Computed values

Formula	Space group	Case	Functional	Remark	VBM depth below vacuum [eV]
(100)-oriented AgNa2O4P surface	I-42m	film thickness 12.1 Å	HLE17	-	6.34
(001)-oriented KNaO2Zn surface	C2/c	film thickness 8.9 Å	r²SCAN	-	3.79
Ge2MgO6Sn	R3	ultrathin sheet, 2-layer-thick film	r2SCAN+rVV10	doubtful	6.21
(10-10)-oriented MgO6Sc2Sn surface	P-3m1	film thickness 11.6 Å	GGA-PBEsol	-	5.21
(110)-oriented ordered CdSe0.5Te0.5 surface	Pmn21	film thickness 8.0 Å	DFT-LDA	-	5.59
H2LiN	C2/c	ultrathin sheet, 2-layer-thick film	rVV10	-	4.48
AsITe	P21/m	ultrathin sheet, 3-layer-thick film	r2SCAN+D3(BJ)	-	5.57
(110)-oriented half-Heusler GePdZr surface	-	film thickness 8.6 Å	LAK	-	3.90
OSbSe	C2	ultrathin sheet, 1-layer	rev-vdW-DF2	-	5.09
MgZnTe2	-	(110) film, about 11 Å thick	GGA-PBEsol	-	5.49
ZrPt2Se5Te	Cm	sheet, 3 layers	optB88-vdW	doubtful	4.95
(001)-oriented Pb3S2Se surface	Immm	film thickness 12.7 Å	r2SCAN+SOC	-	4.69